First-principles data

At the r2SCAN level, the (061) surface of Ba2YInTe5 in Cmc21 (remark: may be polar) shows a surface energy of 0.42 J/m².